{"compound": "wurtzite ZnO with Y on 4.17% of the cation sites and compensating vacancies on 2.08% of the cation sites", "system": "stress-free, one quasi-random Zn45Y2O48 cell, single domain", "method": "r²SCAN", "remark": "the same calculation in r2SCAN+rVV10 missed its lab check", "piezoelectric charge coefficient (d33) [pm/V]": 12.2, "piezoelectric charge coefficient (d31) [pm/V]": -5.7, "piezoelectric charge coefficient (d15) [pm/V]": -11.9, "substrate-clamped piezoelectric response d33,f along c [pm/V]": 6.54}